Computed values

ωB97M-V//ωB97X-D3(BJ) run on the gas-phase dissociation C7F8⁺ → C6F5⁺ + CF3, parent molecule: octafluorotoluene (remark: not checked against measurements; a ground state's spin is unsure; spin-contaminated) finished: E_diss at 0 K = 4.62 eV
ωB97M-V//ωB97X-D3(BJ) run on gas-phase dissociation Rh(iPr-amd)(CO)⁺ → Rh(CO)⁺ + iPr-amd, iPr-amd: N,N'-diisopropylacetamidinato (remark: not checked against measurements) finished: E_diss at 0 K = 4.13 eV
ωB97M-V//ωB97X-D3(BJ) run on gas-phase dissociation ZrCpH3⁻ → ZrH3 + Cp⁻ (remark: not checked against measurements) finished: E_diss at 0 K = 3.57 eV
ωB97M-V//ωB97X-D3(BJ) run on gas-phase dissociation RhCp(CO)(py)⁺ → Rh(CO)(py)⁺ + Cp, py: pyridine (remark: not checked against measurements; a ground state's spin is unsure) finished: E_diss at 0 K = 3.45 eV
ωB97M-V//ωB97X-D3(BJ) run on gas-phase dissociation HfCl2(OMe)2⁺ → HfCl2(OMe)⁺ + OCH3 (remark: not checked against measurements) finished: E_diss at 0 K = 2.27 eV
ωB97M-V//ωB97X-D3(BJ) run on gas-phase dissociation AlMe2(OCH2CF3)⁻ → AlMe2⁻ + OCH2CF3 (remark: not checked against measurements) finished: E_diss at 0 K = 4.42 eV
ωB97M-V//ωB97X-D3(BJ) run on gas-phase dissociation CHF2CHF⁺ → CHF=CHF + F⁺, parent molecule: 1,2,2-trifluoroethyl radical (remark: not checked against measurements) finished: E_diss at 0 K = 10.67 eV
ωB97M-V//ωB97X-D3(BJ) run on bond cleavage in gaseous SiF₂(NCO)⁻ yielding SiF(NCO)⁻ and a neutral F atom (remark: not checked against measurements) finished: E_diss at 0 K = 6.47 eV
ωB97M-V//ωB97X-D3(BJ) run on the gas-phase dissociation Ti(C5Me5)(OMe)2⁺ → Ti(C5Me5)(OMe)⁺ + OCH3 (remark: not checked against measurements) finished: E_diss at 0 K = 3.91 eV
ωB97M-V//ωB97X-D3(BJ) run on B⁻ + H dissociation channel of gas-phase BH⁻ (remark: not checked against measurements; more diffuse functions might bind the anion more) finished: E_diss at 0 K = 3.36 eV
ωB97M-V//ωB97X-D3(BJ) run on FeI₂(CO)⁺(g) dissociating from its rearranged geometry to FeI(CO)(g) and I⁺(g) (remark: not checked against measurements; includes a large, rough spin-orbit shift; spin-contaminated) finished: E_diss at 0 K = 3.61 eV
ωB97M-V//ωB97X-D3(BJ) run on gas-phase reaction Fe(CO)₃(PH₃)⁻ → Fe(CO)₃⁻ + PH₃ (remark: not checked against measurements; the double hybrid and the other functionals disagree; a ground state's spin is unsure) finished: E_diss at 0 K = 1.12 eV
ωB97M-V//ωB97X-D3(BJ) run on bond cleavage in gaseous MoH₂F⁻ yielding MoH₂⁻ and a neutral F atom (remark: not checked against measurements) finished: E_diss at 0 K = 5.63 eV
ωB97M-V//ωB97X-D3(BJ) run on gas-phase dissociation Al(dmae)⁺ → Al⁺ + dmae, dmae: 2-dimethylaminoethoxo (remark: not checked against measurements; unsure, as CCSD(T) disagrees) finished: E_diss at 0 K = 4.11 eV
ωB97M-V//ωB97X-D3(BJ) run on gas-phase dissociation Ti(OtBu)3⁻ → Ti(OtBu)2⁻ + OtBu (remark: not checked against measurements) finished: E_diss at 0 K = 4.24 eV
ωB97M-V//ωB97X-D3(BJ) run on the gas-phase dissociation Ta(CF3)Cl4⁻ → TaCl4 + CF3⁻ (remark: not checked against measurements) finished: E_diss at 0 K = 3.19 eV
ωB97M-V//ωB97X-D3(BJ) run on gas-phase dissociation SnCl2(OMe)⁻ → SnCl(OMe)⁻ + Cl (remark: not checked against measurements) finished: E_diss at 0 K = 4.54 eV
ωB97M-V//ωB97X-D3(BJ) run on fragmentation pathway [Si₂F₆]⁺ → SiF₃SiF₂ + [F]⁺ (gas phase), parent molecule: hexafluorodisilane (remark: not checked against measurements) finished: E_diss at 0 K = 12.67 eV
ωB97M-V//ωB97X-D3(BJ) run on the gas-phase dissociation CH2Ph⁺ → Ph⁺ + CH2, parent molecule: benzyl radical (remark: not checked against measurements) finished: E_diss at 0 K = 6.21 eV
ωB97M-V//ωB97X-D3(BJ) run on the gas-phase dissociation Si(nBu)F3⁻ → Si(nBu)F2 + F⁻ (remark: not checked against measurements; the ion is at best metastable; a dipole-bound anion wouldn't show in this basis) finished: E_diss at 0 K = 2.80 eV
ωB97M-V//ωB97X-D3(BJ) run on the gas-phase dissociation BEtCl⁺ → BCl + C2H5⁺ (remark: not checked against measurements) finished: E_diss at 0 K = 4.10 eV
ωB97M-V//ωB97X-D3(BJ) run on gas-phase dissociation GeMeF⁻ → GeF⁻ + CH3 (remark: not checked against measurements) finished: E_diss at 0 K = 2.46 eV
ωB97M-V//ωB97X-D3(BJ) run on the gas-phase dissociation InMe(NH2)⁺ → In(NH2)⁺ + CH3 (remark: not checked against measurements) finished: E_diss at 0 K = 2.52 eV
ωB97M-V//ωB97X-D3(BJ) run on gas-phase dissociation ZnH(NEtMe)⁺ → ZnH⁺ + NEtMe (remark: not checked against measurements) finished: E_diss at 0 K = 3.36 eV